[SevenNet-0+D3(BJ) (machine-learned potential)] rhombohedral Mg2ZrSiO6 (space group R3, No. 146): lowest optical phonon at the zone centre (negative if imaginary) = 186.5 cm⁻¹